Crystal	Symmetry	Theory	Calculated direct band gap [eV]
tetragonal AsCsMg	P4/nmm, tetragonal	N12-SX	1.881